DFT results

WNb$_{3}$Si$_{3}$Ge in Pm / GGA-PBEsol / ρ(300 K) 29.7 micro-ohm cm
PdSb2 in Pnnm / DFT-LDA / DOS within ~0.2 eV of E$_{F}$ 0.426 states/eV per atom
SiGe3N4O2 in P1 / r²SCAN / enthalpy of formation -0.95 eV/atom
CaYNO in P4/mmm / SCAN / enthalpy of formation -2.62 eV/atom
Mg$_{4}$Pt$_{3}$AuAlGa in P1 / optB88-vdW / DOS within ~0.4 eV of E$_{F}$ 0.316 states/eV per atom
Ta$_{5}$Fe in Cmmm / r²SCAN / theoretical band gap E$_{g}$ 0.00 eV
Pd$_{9}$Al$_{2}$Sn in P-3m1 / HSE / enthalpy of formation -0.72 eV/atom
ordered Ta$_{0.25}$Nb$_{0.75}$Mo in Pmm2 / r²SCAN / theoretical density 10.28 g cm⁻³ / average nearest-neighbor distance 2.632 Å / length of lattice vector a 5.110 Å / cell parameter along the b axis 5.125 Å / c lattice constant 5.204 Å / average nearest-neighbor distance at the 14-coordinate Nb site 2.992 Å